DFT results

| Formula | Symmetry | Case | Method | Remark | Concentration of defects at which the phonon thermal conductivity at 300 K falls by 10% [cm^-3] | Concentration of defects at which the phonon thermal conductivity at 300 K falls by 50% [cm^-3] |
|---|---|---|---|---|---|---|
| α-alumina | - | Fe interstitial (Fe_i), defect charge +3, spin moment 1 μB, scattering by free carriers excluded, direction-averaged | HSE06 (partly with r²SCAN force constants) + T-matrix and Boltzmann transport | the same calculation in r2SCAN missed its lab check on dopants that give free carriers; the defect's scattering is probably a little low; leaves out scattering by the defect's spin or reorientation | 2.4e+19 | 3.7e+20 |
| β-silicon nitride | #176 | Na interstitial (Na_i), q = +1, without phonon-carrier scattering, orientational average | HSE06 (partly with r²SCAN force constants) + T-matrix and Boltzmann transport | the same calculation in r2SCAN missed its lab check on dopants that give free carriers; the defect's scattering is probably a little low; this method makes the pure crystal's conductivity far too high; a defect's relative effect may be much too large; rough, as an atom is too loosely held to be harmonic | 2.5e+19 | 3.8e+20 |
| zinc-blende aluminum phosphide | - | H interstitial (H_i), charge state -1, free-carrier scattering neglected | PBEsol (partly with r²SCAN force constants) + T-matrix and Boltzmann transport | the same calculation in r2SCAN missed its lab check on dopants that give free carriers; the defect's scattering is probably a little low; rough, as an atom is too loosely held to be harmonic | 4.6e+18 | 8.2e+19 |
| zinc-blende ZnSe | - | C-for-Zn substitution (C_Zn), electrically neutral | r²SCAN + T-matrix and Boltzmann transport | this method missed its lab check | 8.8e+18 | 1.4e+20 |
| zinc-blende boron phosphide | - | N interstitial (N_i), charge state -1, free-carrier scattering neglected | HSE06 (partly with r²SCAN force constants) + T-matrix and Boltzmann transport | the same calculation in r2SCAN missed its lab check on dopants that give free carriers; may not be converged in the phonon mesh; from a small supercell, whose images affect the defect strongly; rough, as an atom is too loosely held to be harmonic | 7e+18 | 1.1e+20 |
| wurtzite beryllium oxide | - | As interstitial (As_i), q = +3, without phonon-carrier scattering, orientational average | r²SCAN + T-matrix and Boltzmann transport | this method missed its lab check on dopants that give free carriers; the defect's scattering is probably a little low | 2.6e+18 | 2.8e+19 |
| wurtzite aluminum nitride | #186 | C-for-N substitution (C_N), charge state +5, off-site C (interstitial–vacancy-like), free-carrier scattering neglected, directionally averaged | HSE06 (partly with r²SCAN force constants) + T-matrix and Boltzmann transport | the same calculation in r2SCAN missed its lab check on dopants that give free carriers; the defect's scattering is probably a little low; the force constants are rough | 2e+18 | 2.7e+19 |
| zinc-blende indium phosphide | - | Al interstitial (Al_i), charge state +2, 1 unpaired electron, free-carrier scattering neglected | r²SCAN + T-matrix and Boltzmann transport | this method missed its lab check on dopants that give free carriers; the defect's scattering is probably a little low; leaves out scattering by the defect's spin or reorientation | 3.7e+18 | 5.5e+19 |
| beta-silicon carbide | - | Cu-for-C substitution (Cu_C), charge state 0, 3 unpaired spins | PBEsol (partly with r²SCAN force constants) + T-matrix and Boltzmann transport | the same calculation in r2SCAN missed its lab check; leaves out scattering by the defect's spin or reorientation; may not be converged in the phonon mesh; from a small supercell, whose images affect the defect strongly | 2.2e+18 | 5e+19 |
| zinc-blende GaSb | F-43m | interstitial H, charge -1, no free-carrier scattering | r²SCAN + T-matrix and Boltzmann transport | this method missed its lab check on dopants that give free carriers; the defect's scattering is probably a little low | 6.9e+18 | 9.9e+19 |
| cubic boron arsenide | - | Hf-for-B substitution (Hf_B), charge state -1, Hf relaxed off-center, resembling an interstitial–vacancy pair, free-carrier scattering neglected | HSE06 (partly with r²SCAN force constants) + T-matrix and Boltzmann transport | the same calculation in r2SCAN missed its lab check on dopants that give free carriers; may not be converged in the phonon mesh; rough, as its electronic state depends on the k-points; rough, as a distortion around the defect is nearly unstable | 1.4e+17 | 1.4e+18 |
| cubic aluminum antimonide | #216 | Mn-for-Al substitution (Mn_Al), q = -1, 5 unpaired spins, without phonon-carrier scattering | r²SCAN + T-matrix and Boltzmann transport | this method missed its lab check on dopants that give free carriers; the defect's scattering is probably a little low; leaves out scattering by the defect's spin or reorientation | 6.9e+18 | 1e+20 |
| monoclinic hafnium oxide | #14 | Ni-for-Hf substitution (Ni_Hf), q = -2, S = 2/2, without phonon–carrier scattering, orientational average | r²SCAN + T-matrix and Boltzmann transport | this method missed its lab check on dopants that give free carriers; the defect's scattering is probably a little low; leaves out scattering by the defect's spin or reorientation; the host's anharmonic force constants fit less well than usual | 6.2e+19 | 9.3e+20 |
| wurtzite zinc oxide | #186 | Cr-for-Zn substitution (Cr_Zn), q = +1, S = 3/2, without phonon–carrier scattering, orientational average | r²SCAN + T-matrix and Boltzmann transport | this method missed its lab check on dopants that give free carriers; the defect's scattering is probably a little low; leaves out scattering by the defect's spin or reorientation | 2.2e+19 | 3.2e+20 |
| rhombohedral indium gallium zinc oxide | #160 | Gd-for-Ga substitution (Gd_Ga), ordered model, q = 0, orientational average | PBEsol (partly with r²SCAN force constants) + T-matrix and Boltzmann transport | the same calculation in r2SCAN missed its lab check; the real, disordered material conducts heat much less well | 3.6e+19 | 9.6e+20 |
| rutile germanium dioxide | #136 | W-for-Ge substitution (W_Ge), q = +2, without phonon-carrier scattering, orientational average | PBEsol (partly with r²SCAN force constants) + T-matrix and Boltzmann transport | the same calculation in r2SCAN missed its lab check on dopants that give free carriers; the defect's scattering is probably a little low; rough, as a distortion around the defect is nearly unstable | 2.1e+19 | 2.9e+20 |
| germanium-I | - | Ni at a substitutional site (Ni_Ge), electrically neutral | PBEsol (partly with r²SCAN force constants) + T-matrix and Boltzmann transport | the same calculation in r2SCAN missed its lab check; rough, as its electronic state depends on the k-points; the host's gap nearly or wholly closes in this functional; rough, as an atom is too loosely held to be harmonic; the force constants are rough | 8.2e+17 | 3.4e+19 |